a regular O atom (as a self-trapping site) near the interface of amorphous HfO2 on amorphous SiO2, 0.6 Å into the amorphous HfO2 from interface 2, at a site bonded to 1 Hf + 1 Si, Fermi level at the VBM of amorphous HfO2; r2SCAN meta-GGA (remark: one site in one model; not checked against measurements); formation energy for charge 0 with the neutral as-built site as zero: 0.00 eV
regular Hf atom (as a self-trapping site) near the interface of HfO2/SiO2 on Si(110), 0.5 Å into the amorphous SiO2 from interface 3, the second interface of SiO2 with HfO2, at a site bonded to 5 O, Fermi level at the VBM of Si; HISS (remark: one site in one model; not checked against measurements); formation energy for charge 0 with the neutral as-built site as zero: 0.00 eV